Calculated properties

According to DFT-r2SCAN, a statistically disordered mixed crystal of La0.625Bi0.375VO4 (I41/amd) has a ΔH_mix of 3.1 meV atom⁻¹, an enthalpic interaction parameter of 0.080 eV per shared site, a theoretical density of 5.21 g cm⁻³ and a relative volume of mixing ΔV_mix/V_Vegard of 0.1 %.